- bare TiC(100), ordered monolayer of the phosphonic acid C4H11O3P (R-PO(OH)2 → RPO3H* + ½ H2, R = butyl), 3.06 molecules per nm², 2 per cell: optB88-vdW on rev-vdW-DF2 geometries (remark: not checked against measurements; noisy by about 0.05 eV) work function of the surface without the monolayer 4.70 eV
- clean Ag(111), ordered monolayer of C6H6O (R-OH → RO* + ½ H2, R = phenyl), 3.97 × 10¹⁴ molecules/cm², 2 per cell: optB88-vdW on rev-vdW-DF2 geometries (remark: not checked against measurements; noisy by about 0.05 eV) work function of the surface without the monolayer 4.81 eV
- bare Ta(110), ordered monolayer of the carboxylic acid C7H5F9O2 (R-COOH → RCOO* + ½ H2, R = 1H,1H,2H,2H-perfluorohexyl), 3.72 molecules per nm², 2 per cell: r2SCAN+rVV10 on rev-vdW-DF2 geometries (remark: not checked against measurements) work function of the surface without the monolayer 5.01 eV
- clean Cu(110), ordered monolayer of the carboxylic acid C11H5F17O2 (R-COOH → RCOO* + ½ H2, R = 1H,1H,2H,2H-perfluorodecyl), 2.79 × 10¹⁴ molecules/cm², 1 per cell: r2SCAN+rVV10 on rev-vdW-DF2 geometries (remark: not checked against measurements) work function of the surface without the monolayer 4.56 eV